Computed values

Compound, Symmetry, Method, E_f [eV atom⁻¹]
CaTe2, "Pa-3, cubic", r2SCAN, -1.21
Ag4Cd3Zn, P4/mmm, r2SCAN, -0.06
Lu3BiMo2O12, "P2_1/c, monoclinic", r2SCAN+U, -2.77
ThNi2Si2, "I4/mmm, tetragonal", r2SCAN, -0.85
Zr5S8, "R-3m, rhombohedral", r2SCAN, -1.85
Cu2ZnSiS4, Pc, HSE06, -0.70
NbSeBr3, "P2/c, monoclinic", r2SCAN+rVV10, -0.99
W5MoO12, "P2_12_12_1, orthorhombic", r2SCAN+U, -1.91
Rb6In23Sb17, P3, r2SCAN+rVV10, -0.26
Rb3TlRe4Te10, "R3, rhombohedral", r2SCAN+rVV10, -0.46
LiGaO2 (lithium gallate), "I-42d, tetragonal", HSE06, -2.10
LaHgGaTiO6, Pc, r2SCANh, -2.56
Tb2BeGe2, "P4/mbm, tetragonal", r2SCAN, -0.64
GaGe2, "Pmma, orthorhombic", r2SCAN, 0.12
CsGaGe28P4, F-43m, HSE06, 0.01
GeSb4Te6I2, "C222_1, orthorhombic", r2SCAN, -0.15